DFT results

r²SCAN+D3(BJ) gives WMoSTeSe2 [Cm] a formation energy per atom of -0.63 eV atom⁻¹. r²SCAN+rVV10 gives a TaNi<sub>4</sub>Ga(010) slab [C2/m] (11.7 Å thin film) a work function of 4.74 eV. HSE06 predicts that KSrBr3 [R-3] has a calculated maximum bandgap in the neighbourhood of the Fermi energy of 5.760 eV and a calculated HOMO-LUMO gap of 5.760 eV. r2SCAN predicts that Ir substituting for Mn (next to 8 Mn) in Mn3Si [Fm-3m] (8.33% Ir) has a DOS near E<sub>F</sub> (about ±0.4 eV) of 0.644 states/eV per atom, a DOS spin polarization near E<sub>F</sub> of 8.89 %, a M<sub>tot</sub> per cell of 29.47 μ_B and a largest atomic spin magnetic moment of 3.271 μ_B.